DFT results

| Formula | System | Theory | Remark | Free energy difference at 25 °C between the two points that fix the ωB97M-V barrier (upper minus lower) [kJ/mol] |
|---|---|---|---|---|
| aqueous oxidation of the Si-As bond of SiH2(OH)-AsH2 (a cluster model of arsenic-doped silicon) by H2O2 | reactants plus 3 explicit H2O, etchant conc. 1 M, multistep oxidative route | B3LYP-D4/C-PCM | this method missed its lab check | 91.3 |
| the aqueous cleavage of the Si-C bond of Si(OH)3-CH3 (a cluster model of a low-k organosilicate) by OH⁻ | 3 further explicit waters, etchant at 1 mol/L, associative path | B3LYP-D4/C-PCM | this method missed its lab check | 149.1 |
| aqueous-phase silicon–nitrogen bond hydrolysis assisted by H3PO4 in silicon nitride modeled as the SiH(OH)2-NHSiH3 cluster | microsolvated by 3 extra waters, 1 mol/L etchant, associative route | B3LYP-D4/C-PCM | this method missed its lab check; ωB97M-V's Si-N barriers are far below those from measured etch rates | 41.4 |
| Si-C bond oxidation by H2SO5(aq) (low-k organosilicate, cluster model Si(OH)3-CH3) | 3 extra explicit H2O, preassociated etchant at 1 mol/L, multistep oxidation | B3LYP-D4/C-PCM | this method missed its lab check | 133.4 |
| aqueous cleavage of the Si-F bond of Si(OSiH3)2(OH)-F (a cluster model of fluorinated SiO2) by OH⁻ | microsolvated by 3 extra waters, 1 mol/L etchant, associative route | B3LYP-D4/C-PCM | this method missed its lab check | 71.0 |
| the aqueous cleavage of the Si-N bond of Si(NHSiH3)2(OH)-NHSiH3 (a cluster model of silicon nitride) by HF2⁻ | 3 further explicit waters, etchant at 1 mol/L, associative path | B3LYP-D4/C-PCM | this method missed its lab check; ωB97M-V's Si-N barriers are far below those from measured etch rates | 68.5 |
| the aqueous cleavage of the Si-O bond of Si(OSiH3)2(CH3)-OSiH3 (a cluster model of a low-k organosilicate) by two HF | 3 further explicit waters, etchant at 1 mol/L, its parts already together, direct path with no adduct | B3LYP-D4/C-PCM | this method missed its lab check | 89.7 |
| aqueous oxidation of the Ge-Ge bond of GeH(SiH3)2-GeH3 (a cluster model of SiGe) by HO2⁻ | reactants plus 3 explicit H2O, etchant conc. 1 M, multistep oxidative route | B3LYP-D4/C-PCM | this method missed its lab check; ωB97M-V's barriers for Ge and SiGe are far above those from measured etch rates | 115.3 |
| Si-H bond cleavage in Si(GeH3)(SiH3)2-H (a cluster model of SiGe) by F⁻ in aqueous solution | microsolvated by 3 extra waters, 1 mol/L etchant, associative route | B3LYP-D4/C-PCM | this method missed its lab check | 137.9 |
| aqueous cleavage of the Si-P bond of SiH2(OH)-PH2 (a cluster model of phosphorus-doped silicon) by water | associative reaction in pure water with 3 more waters included explicitly | B3LYP-D4/C-PCM | this method missed its lab check | 104.9 |
| H3O⁺-assisted cleavage of the Si–O bond by H3PO4 in water for the SiF3-OSi(OH)3 cluster model of SiO2 | 3 additional explicit water molecules, 1 M preassociated etchant, associative pathway | B3LYP-D4/C-PCM | this method missed its lab check | 42.3 |
| Sc–O bond cleavage in Sc(OH)2(H2O)-OSc(OH)2(H2O) (a cluster model of Sc2O3) by HF in aqueous solution | 3 extra explicit H2O, [etchant] = 1 M, incoming ligand coordinates to the metal first | B3LYP-D4/C-PCM | this method missed its lab check; the metal has fewer neighbors than in many solids, so may react far more easily than its film; the metal may hold too few waters; ωB97M-V's barriers on metals are below measured ones; forms with a further bridge, which can be much lower, were left out | 46.6 |